{"formula": "ZrAuZn", "sg": "P63/mmc", "xc": "r²SCAN", "net magnetic moment μ [Bohr magnetons per atom]": 0.00}
{"formula": "BaMnO4", "sg": "Pnma", "case": "(210) surface", "xc": "the study of adsorption in HSE06+D4 (starting from r2SCAN's structures)", "H adsorption energy (HSE06+D4) [eV]": -1.90}